{"formula": "vacancy-compensated ZrO2:Y (space group P42/nmc, 6.25 at.% Y on a cation basis, 1.56% of O sites empty, dopants successively filling neighboring cation planes ⊥ b of the polar phase)", "case": "no applied stress or strain, modeled with a Zr30Y2O63 cell", "xc": "HSE06 hybrid DFT", "remark": "not checked against measurements", "calculated bandgap (counting any defect levels) [eV]": 5.60}